Relaxed structures from a DFT study of the etch step *Sr + *OH + HCl(g) → *Sr-Cl + H2O(g) (HCl turning OH into H2O, with its Cl going to Sr) on hydroxylated tetragonal SrTiO3(001), SrO-ended, with 3.3 OH that bridge two Sr and 3.3 lattice OH per nm²

They can include metastable forms and reference structures, such as a clean host or a free molecule. Learned potentials proposed many of the starting structures, and made any amorphous part.

A slab (ClH15O63Sr24Ti16), relaxed in r2SCAN+rVV10 with the first 52 atoms held:
119
Lattice="11.0046 0 0 0 11.0046 0 0 0 27.5" pbc="T T F"
H 7.202 3.811 6.001
H 1.052 4.454 6.001
H 1.699 9.312 6
H 6.559 9.95 6.001
O 7.132 3.881 6.954
O 1.125 4.382 6.954
O 1.627 9.383 6.953
O 6.628 9.88 6.954
H 2.567 8.441 7.75
H 5.689 10.823 7.749
H 8.071 2.937 7.75
H 0.185 5.322 7.752
O 5.189 0.32 8.47
O 8.568 2.433 8.471
O 10.689 5.822 8.472
O 3.065 7.939 8.47
Sr 2.659 0.046 8.571
O 10.838 0.168 8.592
O 2.918 2.586 8.591
Sr 0.096 2.71 8.569
Sr 5.461 2.849 8.569
Sr 2.797 5.41 8.571
Sr 8.16 5.549 8.572
O 5.336 5.67 8.591
O 8.421 8.091 8.593
Sr 5.598 8.211 8.57
Sr 10.963 8.352 8.569
Sr 8.299 10.91 8.571
O 6.912 4.096 10.231
O 1.341 4.164 10.23
O 1.41 9.598 10.231
O 6.843 9.667 10.232
Ti 10.989 0.018 10.427
O 6.875 1.38 10.446
Ti 2.769 2.735 10.428
O 9.629 4.127 10.438
Ti 5.487 5.519 10.428
O 1.373 6.882 10.445
Ti 8.273 8.237 10.431
O 4.128 9.629 10.438
Ti 5.491 0.014 10.511
O 1.373 1.379 10.488
Ti 8.268 2.739 10.513
O 4.128 4.127 10.488
Ti 10.993 5.516 10.512
O 6.875 6.882 10.488
Ti 2.765 8.243 10.513
O 9.63 9.63 10.49
O 4.135 1.363 10.721
O 9.615 1.387 10.721
O 4.112 6.889 10.72
O 9.636 6.866 10.723
Sr 2.699 0.039 12.435
Sr 0.051 2.717 12.433
Sr 5.465 2.803 12.434
O 2.597 2.906 12.431
O 8.099 2.903 12.431
O 5.66 5.348 12.43
O 0.148 5.351 12.429
Sr 2.784 5.451 12.434
Sr 8.204 5.539 12.435
Sr 5.553 8.211 12.429
Sr 10.968 8.304 12.433
O 2.606 8.415 12.431
O 8.091 8.417 12.431
O 0.158 10.851 12.431
O 5.654 10.851 12.438
Sr 8.296 10.954 12.43
O 9.615 1.387 14.144
O 4.119 6.896 14.142
O 9.637 6.872 14.141
O 4.142 1.363 14.158
Ti 5.494 0.004 14.339
Ti 10.995 0.016 14.43
O 1.377 1.379 14.369
O 6.878 1.377 14.435
Ti 2.768 2.736 14.437
Ti 8.267 2.742 14.353
O 4.126 4.128 14.367
O 9.628 4.132 14.415
Ti 5.487 5.512 14.431
Ti 10.986 5.516 14.352
O 1.375 6.882 14.406
O 6.874 6.882 14.376
Ti 2.755 8.236 14.352
Ti 8.269 8.24 14.44
O 4.13 9.633 14.44
O 9.628 9.636 14.374
O 6.911 4.098 14.632
O 1.34 4.165 14.629
O 1.409 9.599 14.632
O 6.843 9.668 14.644
Sr 2.65 0.05 16.305
O 10.843 0.173 16.269
O 2.913 2.594 16.273
Sr 0.1 2.712 16.303
Sr 5.457 2.856 16.305
Sr 2.789 5.402 16.305
Sr 8.154 5.555 16.313
O 5.328 5.664 16.268
O 8.412 8.101 16.272
Sr 5.56 8.179 16.27
Sr 10.956 8.359 16.315
Sr 8.325 10.943 16.275
O 5.19 0.32 16.418
O 8.577 2.451 16.385
O 10.69 5.827 16.384
O 3.049 7.927 16.383
H 8.069 2.946 17.111
H 0.18 5.324 17.111
H 2.56 8.44 17.11
H 5.616 10.889 17.186
O 7.137 3.873 17.896
O 1.11 4.387 17.904
O 1.641 9.376 17.896
Cl 6.689 9.799 18.515
H 7.194 3.785 18.848
H 1.727 9.317 18.849
H 1.045 4.454 18.858
